Calculated properties

| compound | case | theory | remark | initial-state ΔBE(O 1s) vs. the O mean in the defect-free film [eV] | initial-state O 1s core-level shift (CLS) from the same atom's binding energy in the pristine structure [eV] |
|---|---|---|---|---|---|
| amorphous form of InGaZnO4 | O atom (bonded to 2 In and 1 Ga; 3.08 Å from the defect) at interstitial H (charge +1; as a hydroxyl; nearest metals Zn at 2.5 Å, In at 2.6 Å, Ga at 3.0 Å, In at 3.0 Å and In at 3.2 Å) | DFT-r2SCAN | not checked against measurements; a learned potential made the glass; includes a lasting rearrangement of the glass; without the cell's charged background, about 0.2 eV higher per unit of positive charge; with the core hole its sign may differ | -0.15 | 0.00 |